- a free-standing (-111) film of 6 cation layers cut from monoclinic (P21/c) HfO2, bare, doped with 1 Ta for Hf and 1 N for O per 44 Å² cell, dopants in the middle layers: r2SCAN+rVV10 (remark: not checked against measurements) effective coordination number averaged over Ta sites 6.2, mean Ta–ligand bond length 2.051 Å, mean Bader charge qB of tantalum 2.88 e, mean number of cations bound to N 4, mean N–ligand bond length 2.150 Å, mean Bader charge qB of nitrogen -1.64 e
- the gas-phase reaction InH2(OiPr) → InH2 + OiPr: PBE0-D3(BJ) (remark: not checked against measurements) ΔH_diss(298 K) of the bond 315.5 kJ mol⁻¹, reaction entropy ΔSr (298 K, 1 bar) 161 J/(mol K)
- gaseous SiH2(NHtBu), name: (tert-butylamido)dihydridosilicon: CCSD(T)//ωB97X-D3(BJ) (remark: not checked against measurements) vertical IE 7.01 eV, ionization energy (adiabatic) 6.18 eV, vertical electron affinity 0.35 eV, adiabatic EA 1.13 eV, vertical detachment energy of the anion 1.84 eV
- c-Ge (Fd-3m) at a substitutional Al doping level of 2.0×10²⁰ cm⁻³ (atomic fraction 0.463%), neutral dopants arranged periodically, fixed undoped r2SCAN cell, without spin-orbit interaction, Ec evaluated at L: LAK on r2SCAN geometries (remark: not checked against measurements) rms hole–defect scattering matrix element of the dopant multiplied by supercell volume Ω, for q = 0.37 Å⁻¹ at 0.16 eV from the valence band maximum 66 eV Å³
- amorphous indium gallium zinc oxide with an atomic ratio of In:Ga:Zn = 1:3:6, O atom (bonded to 2 Ga and 1 Zn at 1.81 to 1.97 Å), pristine, quenched model 1: r2SCAN with semicore states (remark: such values missed their lab check; a learned potential made the glass) C_Q (e²qQ/h) of ¹⁷O 5.82 MHz
- gas-phase reaction HfCl3(OSiH3) → HfCl3 + OSiH3: a collision-limit estimate on CCSD(T)//PBE0-D3(BJ) (remark: not checked against measurements) log10 of an upper bound on the high-pressure rate constant in s⁻¹ at 200 °C -47.1, log10 of an upper bound on the high-pressure rate constant in s⁻¹ at 300 °C -35.6, log10 of an upper bound on the high-pressure rate constant in s⁻¹ at 400 °C -27.5
- SiCl2N(CH3)2* dissociation into N(CH3)2* + SiCl2* on the silicon-terminated (210) surface of TiSi (b < c < a setting): r2SCAN+rVV10//rev-vdW-DF2 (remark: not checked against measurements) ΔrE for separately adsorbed species 0.51 eV
- wurtzite ZnO, substitutional Sc impurity at the Zn site: HSE06 + a hydrogenic model with r2SCAN's band mass (remark: less sure for a partly filled d or f shell; the host's gap may be too narrow; this method missed its lab check) (1+/0) CTL above the VBM 2.51 eV, (1+/0) CTL below the CBM 0.03 eV
- amorphous indium gallium oxide with an atomic In:Ga ratio of 1:5, O vacancy holding one H (charge 0; as H on metal; the missing O was bonded to 1 In and 2 Ga; nearest metals In at 1.9 Å, Ga at 2.0 Å, Ga at 2.3 Å, Ga at 3.2 Å and Ga at 3.6 Å): LAK on r2SCAN geometries (remark: not checked against measurements; a learned potential made the glass; this form is never the stable one in HSE06) square root of the second central moment of the full EPR spectrum due to In, Ga and H hyperfine interactions 250.4 mT, square root of the second central moment of the full EPR spectrum due to In, Ga and H hyperfine interactions without the nucleus contributing most 51.3 mT, spin PR (fraction of the ~180-atom supercell) 0.045
- nickel silicide NiSi (space group Pnma), In at an interstitial site: RPBE on r2SCAN geometries (remark: not checked against measurements; it pushes an atom of Ni off its site) dissolution energy of In, referenced to bulk In 3.72 eV
- bare NiAl(110), reaction RuCp2 → Ru(C5H5)* + C5H5* (RuCp2 = bis(cyclopentadienyl)ruthenium), 0.92 nm² cell, gas at 10 Pa: transition-state theory on r2SCAN+rVV10 (remark: this method missed its lab check on sticking probabilities; a higher saddle may lie on the way; a lower path may exist; other bonds change too; the product can fall back, so it assumes a further step that takes 1 s; the saddle covers only part of the step; with estimated vibrations) log10(r_net / s⁻¹) per site at 150 °C, competing reactions neglected -10.2, log10(r_net / s⁻¹) per site at 250 °C, competing reactions neglected -8.2, log10(r_net / s⁻¹) per site at 350 °C, competing reactions neglected -6.8, log10(r_net / s⁻¹) per site at 450 °C, competing reactions neglected -6.7
- vitreous Y2O3, reaction Y-O + H2O → Y-OH + H-O of one molecule with one Y-O bond, one bond chosen for a low-lying TS, d(Y–O) = 2.32 Å, ∠Y–O–Y = 96° and 131° from this bond, 6 O on the attacked Y, 3 Y on the leaving O: r2SCAN+rVV10 (remark: a learned potential made the glass; other bonds change too; the molecule falls apart with no barrier) ZPVE contribution to the reaction energy ΔEr (w.r.t. the gas-phase reactant and guest-free glass) 0.10 eV
- CH3I adsorbate on Al-terminated γ-TiAl (110): detailed balance with unit sticking on r2SCAN+rVV10//rev-vdW-DF2 (remark: the same calculation in rev-vdW-DF2 missed its lab check on binding energies; the slab's lower magnetic state isn't used) log10 k_des(200 °C) in s⁻¹ 10.7, log10 k_des(300 °C) in s⁻¹ 11.3, log10 k_des(400 °C) in s⁻¹ 11.7
- clean TiN (100) facet, reaction [C4H11O3Si]* + Ru(tmm)(CO)3 → [C4H11O3Si]Ru(tmm)(CO)2* + CO (Ru(tmm)(CO)3 = tricarbonyl(trimethylenemethane)ruthenium) at a full inhibitor layer of butyltrihydroxysilane (bound by Si(nBu)(OH)3 → SiC4H11O3* + ½ H2; 5.6 per nm²), supercell area of 1.78 nm²: r2SCAN+rVV10 (remark: not checked against measurements; from a constrained structure, not a true saddle; its electronic state is in doubt) reaction barrier from the adsorbed state 8.11 eV
- Si–O bond scission in aqueous Si(OSiH3)2Cl-OSiH3, a molecular model of SiO2, by H2O with the aid of H3PO4, explicit solvation by 3 further H2O, 1 mol dm⁻³ etchant, by an associative mechanism: r2SCAN-D4/SMD//B3LYP-D4 (remark: this method missed its lab check) activation free energy at 25 °C (largest rise from the reactants or any earlier minimum) 70.3 kJ mol⁻¹, lg(k/s⁻¹) per bond from Eyring theory at 25 °C and c(etchant) = 1 mol/L 0.5
- zinc-blende SiC, substitutional O impurity at the C site, in the q = +2 charge state: DFT (r2SCAN) distance of the oxygen atom from its nominal lattice position 0.00 Å